HSE06 with spin–orbit coupling predicts that mobile holes (h⁺) in CaMgTe₂ (R-3m, No. 166) has a thermopower at 600 K for a doping level of 1e+18 cm⁻³ of 564 μV/K, a thermopower at 600 K for a doping level of 1e+19 cm⁻³ of 369 μV/K, a thermopower at 600 K for a doping level of 1e+20 cm⁻³ of 188 μV/K and a thermopower at 600 K for a doping level of 1e+21 cm⁻³ of 59 μV/K.
r²SCAN with spin–orbit coupling gives electrons in the conduction band of SmOCl (P4/nmm, No. 129) a thermopower at 600 K for a doping level of 1e+18 cm⁻³ of -502 μV/K, a thermopower at 600 K for a doping level of 1e+19 cm⁻³ of -306 μV/K, a thermopower at 600 K for a doping level of 1e+20 cm⁻³ of -133 μV/K and a thermopower at 600 K for a doping level of 1e+21 cm⁻³ of -96 μV/K.
r²SCAN with spin–orbit coupling predicts that electrons in Cu2ZnSiTe2Se2 (C2) (remark: The undoped crystal's own electrons and holes change the coefficient by 10 μV/K or more up to 10¹⁸ per cm³ at 900 K, and the second set's often at heavier doping and lower temperature too. Those values hang on the gap, and on giving electrons and holes the same relaxation time. r2SCAN usually makes a gap too narrow. HSE06 gives these bands a gap of 1.24 eV) has a thermopower at 600 K for a doping level of 1e+18 cm⁻³ of -435 μV/K, a thermopower at 600 K for a doping level of 1e+19 cm⁻³ of -260 μV/K and a thermopower at 600 K for a doping level of 1e+20 cm⁻³ of -124 μV/K.
r²SCAN with spin–orbit coupling predicts that electrons in Ag3PO4 (I-42m) (remark: The undoped crystal's own electrons and holes change the coefficient by 10 μV/K or more up to 10¹⁸ per cm³ at 600 K and up to 10¹⁹ at 900 K, and the second set's often at heavier doping and lower temperature too. Those values hang on the gap, and on giving electrons and holes the same relaxation time. r2SCAN usually makes a gap too narrow. HSE06 gives these bands a gap of 1.64 eV) has a thermopower at 600 K for a doping level of 1e+18 cm⁻³ of -274 μV/K, a thermopower at 600 K for a doping level of 1e+19 cm⁻³ of -264 μV/K and a thermopower at 600 K for a doping level of 1e+20 cm⁻³ of -106 μV/K.